PBE+D3(BJ) gives Hf2 S3 Se3 Sn1 (Cm) an average layer-to-layer distance of 5.981 Å. LDA gives the Ag1 Cu1 F4(001) surface (P2_1/c) (8.6 Å film) (remark: doubtful: it includes the strain energy of another functional's geometry) a surface energy γ of 0.31 J m-2. LDA gives a Si dopant on a N site (Si_N) in wurtzite indium(III) nitride (P6_3mc) (1 in 18) (remark: doubtful) a substitution energy of 3.53 eV. GFN1-xTB (tight binding) predicts that ordered Zr0.5Ti0.5Se0.5S1.5 (Amm2) (remark: doubtful: it relaxed to a cell whose proportions differ from the given one's by over 8%) has a calculated E_g of 0.09 eV.